DFT results

1. As on Si's site with added H near the interface of SiO2 on Si0.75Ge0.25(001) strained to Si, 3.5 Å into the Si0.75Ge0.25 from interface 1: HSE06 hybrid DFT (remark: one site in one model; shallow levels aren't counted; the passivant doesn't stay bonded at the defect; its depth differs with its charge) stable charge state for EF from EV to EC in Si0.75Ge0.25 0.00 e